Calculated properties

Task: estimate the r²SCAN+SOC result for ordered In$_{0.25}$Ga$_{0.5}$Al$_{0.25}$Sb (C2/m, No. 12).
Answer: enthalpy of formation 0.06 eV/atom

Q: What does SevenNet-l3i5 (machine-learned potential) give for Sr5LaMg2Ag4 (I4/mmm)?
A: The compression modulus is 28 GPa.

Q: What does r²SCAN give for ZnSe (P63/mmc)?
A: The crystal density is 6.321 g/cm³, the nearest-neighbor distance averaged over all atoms is 2.667 Å, the unit cell dimension a is 3.780 Å, the length of lattice vector c is 6.128 Å and the average distance from the Zn site to its 6 nearest neighbors is 2.667 Å.
Experiment gives ZnSe (cubic, F-43m) a density of 5.26 g/cm³.

Task: estimate the PET-OMat-S (machine-learned potential) result for In$_{4}$Al$_{2}$As$_{3}$Sb$_{3}$ (P3m1, No. 156).
Answer: lowest optical phonon frequency at Γ (imaginary shown as negative) 24.08 cm⁻¹, mean κ$_{lat}$ (T = 300 K) 5.872 W/m-K, κ$_{lat}$ ⊥ c at 300 K 6.753 W/m-K, lattice thermal conductivity κ$_{L}$ along c at 300 K 4.111 W/m-K and mean κ$_{lat}$ of the monoisotopic crystal at T = 300 K 5.884 W/m-K

Task: estimate the LDA result for ordered Mg$_{0.4}$Cd$_{0.2}$Zn$_{0.4}$O (R3m, No. 160).
Answer: volume 12.2 A^3/atom

Task: estimate the HSE06 result for ordered Cd$_{0.75}$Hg$_{0.25}$Se (P$\bar{4}$3m, No. 215).
Answer: computed direct band gap 1.043 eV

Q: What does r²SCAN-L give for NbNi$_{3}$ (Pm$\bar{3}$n, No. 223)?
A: The enthalpy of formation is -0.22 eV/atom.
Experimentally, NbNi3 (δ) has a formation enthalpy of -130 kJ/mol.

Q: What does PBEsol give for SrCuGa$_{2}$Sn (Imm2, No. 44) (keeping the SrAuGa$_{2}$Sn lattice)?
A: The density of states N(E) averaged over approximately E$_{F}$ ± 0.2 eV is 0.358 states/eV per atom, the intraband plasma frequency ω$_{p}$ (isotropic average) is 5.196 eV and the orientationally averaged ρλ figure of merit is 14.96 10⁻¹⁶ Ω m².

Task: estimate the PBEsol result for Zn2MgAl2 (I4/mmm).
Answer: room-temperature resistivity 8.4 μΩ cm

Q: What does WC give for BaMg$_{2}$PAs (P3m1, No. 156)?
A: The computed direct band gap is 1.655 eV.

Task: estimate the HSE06 result for MnSi$_{4}$ (Im$\bar{3}$m, No. 229).
Answer: density of states N(E) averaged over approximately E$_{F}$ ± 0.2 eV 0.382 states/eV per atom, spin polarization near the Fermi level 19.56 % and maximum local spin moment 2.664 μ_B

Task: estimate the B1WC result for SbPO$_{4}$ (Cmcm, No. 63).
Answer: computed direct band gap 5.114 eV